First-principles data

compound	space group	case	method	remark	highest zone-center phonon [cm⁻¹]
ordered GaTe₀.₅Se₀.₅	#160	at 3 GPa	PBE+D3(BJ)	without LO-TO splitting	302